r2SCAN with HSE06 band edges predicts that Cd on Nb's site in ferroelectric LiNbO3 (space group R3c) (in the growth that favours it most, with chemical potentials relative to the elements of -1.44 eV for Cd and -7.72 eV for Nb) (remark: not checked against measurements) has a formation energy (EF = Eg/2) of 2.37 eV.
r2SCAN+rVV10 with HSE06 band edges gives Si on Mg's site in Mg3CdTe4 (space group P-43m) (an ordered alloy, with the pure elements as reservoirs) (remark: not checked against measurements) a formation energy (EF = Eg/2) of 3.56 eV and a most stable charge state with the Fermi level at midgap of 1 e.
rev-vdW-DF2 with HSE06 band edges predicts that nickel at an interstitial site in InAl₃P₄ (space group P-43m) (an ordered alloy, with the pure elements as reservoirs) (remark: a lower state may be missing; not checked against measurements) has a formation energy (EF = Eg/2) of 0.96 eV and a most stable charge state with the Fermi level at midgap of 0.00 e.
hybrid DFT (HSE06) predicts that a carbon atom occupying a bismuth lattice site in rhombohedral Bi₂Se₃ (space group R-3m) (with the pure elements as reservoirs) (remark: not checked against measurements) has a formation energy (EF = Eg/2) of 3.98 eV, a most stable charge state with the Fermi level at midgap of 1 e and a formation energy at the VBM for charge state +1 of 3.56 eV.
hybrid DFT (HSE06) predicts that a niobium atom occupying a scandium lattice site in cubic Sc₂O₃ (on the 8a site with 6 O neighbours at a mean 2.12 Å, with the pure elements as reservoirs) (remark: a hybrid suits this metal reservoir poorly; not checked against measurements) has a formation energy (EF = Eg/2) of 1.86 eV, a most stable charge state with the Fermi level at midgap of 2 e, a formation energy at the VBM for charge state +2 of -3.85 eV, a formation energy at the VBM for charge state +1 of -0.28 eV, a formation energy at the VBM for charge state 0 of 4.18 eV and a formation energy at the VBM for charge state -1 of 9.21 eV.
rev-vdW-DF2 with HSE06 band edges gives cobalt at an interstitial site in stibnite Sb₂S₃ (space group Pnma) (with the pure elements as reservoirs) (remark: a lower state may be missing; not checked against measurements) a formation energy (EF = Eg/2) of 0.82 eV and a most stable charge state with the Fermi level at midgap of 1 e.
hybrid DFT (HSE06) predicts that a calcium atom occupying a lead lattice site in galena (PbS) (space group Fm-3m) (with the pure elements as reservoirs) (remark: not checked against measurements) has a formation energy (EF = Eg/2) of -3.46 eV, a most stable charge state with the Fermi level at midgap of 0.00 e and a formation energy at the VBM for charge state 0 of -3.46 eV.
hybrid DFT (HSE06) predicts that lithium at an interstitial site in Zn₄SeS₃ (space group P-43m) (an ordered alloy, with the pure elements as reservoirs) (remark: a lower state may be missing; not checked against measurements) has a formation energy (EF = Eg/2) of -0.82 eV, a most stable charge state with the Fermi level at midgap of 1 e and a formation energy at the VBM for charge state +1 of -2.34 eV.
hybrid DFT (HSE06) predicts that a rhenium atom occupying an indium lattice site in InSb-I (with the pure elements as reservoirs) (remark: an unsure finite-size correction; a hybrid suits this metal reservoir poorly; not checked against measurements) has a formation energy (EF = Eg/2) of 3.54 eV, a most stable charge state with the Fermi level at midgap of 0.00 e, a formation energy at the VBM for charge state +1 of 3.51 eV and a formation energy at the VBM for charge state 0 of 3.54 eV.
rev-vdW-DF2 with HSE06 band edges gives a rhodium atom occupying an indium lattice site in In₃AlAs₄ (space group P-43m) (an ordered alloy, with the pure elements as reservoirs) (remark: not checked against measurements) a formation energy (EF = Eg/2) of 1.51 eV and a most stable charge state with the Fermi level at midgap of 1 e.
rev-vdW-DF2 with HSE06 band edges predicts that interstitial Cl in zinc-blende CdTe (space group F-43m) (with the pure elements as reservoirs) (remark: a lower state may be missing; not checked against measurements) has a formation energy (EF = Eg/2) of 0.09 eV and a most stable charge state with the Fermi level at midgap of -1 e.
r2SCAN+rVV10 with HSE06 band edges gives Bi on Se's site in 2H-MoSe2 (space group P63/mmc) (with the pure elements as reservoirs) (remark: not checked against measurements) a formation energy (EF = Eg/2) of 1.99 eV and a most stable charge state with the Fermi level at midgap of -1 e.
hybrid DFT (HSE06) gives a strontium atom occupying an aluminum lattice site in Ga₃AlP₄ (space group P-43m) (an ordered alloy, with the pure elements as reservoirs) (remark: not checked against measurements) a formation energy (EF = Eg/2) of 2.24 eV, a most stable charge state with the Fermi level at midgap of -1 e, a formation energy at the VBM for charge state +1 of 2.67 eV, a formation energy at the VBM for charge state 0 of 2.72 eV and a formation energy at the VBM for charge state -1 of 3.39 eV.
rev-vdW-DF2 with HSE06 band edges gives a gadolinium atom occupying an indium lattice site in InAlP₂ (space group P-4m2) (with the pure elements as reservoirs) (remark: the guest's 4f shell is frozen; not checked against measurements) a formation energy (EF = Eg/2) of -0.85 eV and a most stable charge state with the Fermi level at midgap of 0.00 e.
hybrid DFT (HSE06) gives zinc at an interstitial site in InAl₃As₄ (space group P-43m) (an ordered alloy, with the pure elements as reservoirs) (remark: a lower state may be missing; not checked against measurements) a formation energy (EF = Eg/2) of 2.02 eV, a most stable charge state with the Fermi level at midgap of 2 e, a formation energy at the VBM for charge state +2 of -0.13 eV and a formation energy at the VBM for charge state 0 of 2.59 eV.
r2SCAN with HSE06 band edges predicts that a platinum atom occupying a cadmium lattice site in zincblende CdS (space group F-43m) (with the pure elements as reservoirs) (remark: not checked against measurements) has a formation energy (EF = Eg/2) of 2.94 eV and a most stable charge state with the Fermi level at midgap of 0.00 e.